DFT results

Pd2 Re1 (space group P-3m1, trigonal) | r²SCAN+rVV10 | density: 15.21 g/cm3 | E_coh: 5.57 eV/atom | N(E_F): 0.93 per eV per atom
Hf1 O3 Pb1 (space group R3c, rhombohedral) | r2SCAN meta-GGA | density: 10.11 g/cm3 | decomposition energy (negative if stable): 18 meV atom⁻¹ | E_coh: 6.30 eV/atom
cubic BSb | r²SCAN+rVV10 | density: 6.14 g/cm3 | E_coh: 4.25 eV/atom
As6 Sn5 (space group P-3m1, trigonal), no spin | r2SCAN meta-GGA | density: 5.93 g/cm3 | E_coh: 2.99 eV/atom | N(E_F): 0.351 per eV per atom
Ba3PdGe2 (space group Cmcm) | r2SCAN meta-GGA | density: 5.60 g/cm3 | decomposition energy (negative if stable): 64 meV atom⁻¹ | E_coh: 3.66 eV/atom | N(E_F): 0.29 per eV per atom
Bi1 O4 Sc1 (space group P2/c, monoclinic) | r2SCAN meta-GGA | density: 6.97 g/cm3 | decomposition energy (negative if stable): 23 meV atom⁻¹ | E_coh: 5.08 eV/atom
B1 Ir12 Zn12 (space group Cm, monoclinic) | r2SCAN meta-GGA | density: 15.04 g/cm3 | decomposition energy (negative if stable): 68 meV atom⁻¹ | E_coh: 4.54 eV/atom | N(E_F): 0.37 per eV per atom
Al2 Be1 Co3 (space group P-3m1, trigonal) | r2SCAN meta-GGA | density: 6.36 g/cm3 | decomposition energy (negative if stable): 31 meV atom⁻¹ | E_coh: 4.58 eV/atom | N(E_F): 0.26 per eV per atom
H1 O1 Y1 (space group Pnma, orthorhombic) | r2SCAN meta-GGA | density: 4.69 g/cm3 | decomposition energy (negative if stable): -29 meV atom⁻¹ | E_coh: 5.59 eV/atom
Cd2 Li6 Se12 Si3 Zn1 (space group I-4, tetragonal) | r²SCAN+rVV10 | density: 4.04 g/cm3 | decomposition energy (negative if stable): 6 meV atom⁻¹ | E_coh: 3.49 eV/atom
Cs1 S6 Ta2 Ti1 (space group P-62m, hexagonal) | r2SCAN meta-GGA | density: 4.63 g/cm3 | decomposition energy (negative if stable): 48 meV atom⁻¹ | E_coh: 5.33 eV/atom | N(E_F): 0.41 per eV per atom
Sr16Te15 (space group Im-3m), no spin | r²SCAN+rVV10 | density: 4.68 g/cm3 | E_coh: 4.17 eV/atom
Ca2MoH6 (space group Fm-3m) | r2SCAN meta-GGA | density: 2.95 g/cm3 | decomposition energy (negative if stable): 71 meV atom⁻¹ | E_coh: 3.02 eV/atom
Al2 Li1 Na6 O12 Sc1 Sn2 (space group C2/m, monoclinic) | r2SCAN meta-GGA | density: 4.33 g/cm3 | E_coh: 4.89 eV/atom
Sr2CuAsTe (space group P63/mmc) | r2SCAN meta-GGA | density: 5.27 g/cm3 | decomposition energy (negative if stable): 50 meV atom⁻¹ | E_coh: 3.86 eV/atom
Hf3 N4 (space group Pnma, orthorhombic) | r2SCAN meta-GGA | density: 12.19 g/cm3 | decomposition energy (negative if stable): 78 meV atom⁻¹ | E_coh: 7.26 eV/atom; vs experiment: Hf3 N4 (cubic (c-Hf3 N4), I-43d): density = 13.06 g/cm³
T2-MgAl2C2 | r2SCAN meta-GGA | density: 2.98 g/cm3 | decomposition energy (negative if stable): -35 meV atom⁻¹ | E_coh: 5.01 eV/atom
Ni2ZnGa (space group P21) | r2SCAN meta-GGA | density: 8.67 g/cm3 | decomposition energy (negative if stable): 77 meV atom⁻¹ | E_coh: 3.66 eV/atom | N(E_F): 0.49 per eV per atom
Te2 Ti1 Zr2 (space group I4/mmm, tetragonal) | r²SCAN+rVV10 | density: 6.53 g/cm3 | decomposition energy (negative if stable): 60 meV atom⁻¹ | E_coh: 5.18 eV/atom | N(E_F): 0.48 per eV per atom
Na2 O4 Pd1 Ti1 (space group I4/mmm, tetragonal) | r²SCAN+U | density: 4.60 g/cm3 | N(E_F): 0.346 per eV per atom
AuMo2CO2 (space group P-6m2) | r2SCAN meta-GGA | density: 9.13 g/cm3 | E_coh: 5.67 eV/atom | N(E_F): 0.16 per eV per atom
S8 Ta4 Th1 (space group P6_3/mmc, hexagonal) | r2SCAN meta-GGA | density: 7.38 g/cm3 | decomposition energy (negative if stable): -13 meV atom⁻¹ | E_coh: 6.21 eV/atom
Ni10Ge3O16 (space group R-3m) | r²SCAN+U | density: 6.18 g/cm3
Ag2 Ru2 Ti3 (space group I4/mmm, tetragonal) | r2SCAN meta-GGA | density: 8.46 g/cm3 | E_coh: 5.03 eV/atom | N(E_F): 0.602 per eV per atom
Cu1 H5 Sr2 (space group Ama2, orthorhombic) | r²SCAN+rVV10 | density: 3.75 g/cm3 | E_coh: 3.00 eV/atom
Heusler YCu2In (space group Fm-3m, cubic) | r2SCAN meta-GGA | density: 7.66 g/cm3 | decomposition energy (negative if stable): 42 meV atom⁻¹ | E_coh: 3.94 eV/atom | N(E_F): 0.33 per eV per atom
Hf1 In2 N9 Y6 (space group P-31m, trigonal) | r2SCAN meta-GGA | density: 7.14 g/cm3 | decomposition energy (negative if stable): 85 meV atom⁻¹ | E_coh: 5.87 eV/atom | N(E_F): 0.13 per eV per atom
B7 Cu16 In8 Se32 Y1 (space group P-4, tetragonal) | r²SCANh | density: 5.68 g/cm3 | decomposition energy (negative if stable): 51 meV atom⁻¹
Ga2 K1 Pt1 (space group P-3m1, trigonal) | r²SCAN+rVV10 | density: 5.84 g/cm3 | decomposition energy (negative if stable): 15 meV atom⁻¹ | E_coh: 3.74 eV/atom | N(E_F): 0.47 per eV per atom
luzonite-type In3GaAs4 (space group P-43m) | r²SCAN+rVV10 | density: 5.56 g/cm3 | decomposition energy (negative if stable): 15 meV atom⁻¹ | E_coh: 3.27 eV/atom
alpha-Bi2Ti4O11 | r2SCAN meta-GGA | density: 6.24 g/cm3 | decomposition energy (negative if stable): -5 meV atom⁻¹ | E_coh: 5.94 eV/atom; vs experiment: density = 6.1 g/cm³ (single crystal, pycnometric)
In2 Pd11 Ti7 (space group P4/mmm, tetragonal) | r2SCAN meta-GGA | density: 9.03 g/cm3 | decomposition energy (negative if stable): 31 meV atom⁻¹ | E_coh: 4.71 eV/atom | N(E_F): 0.66 per eV per atom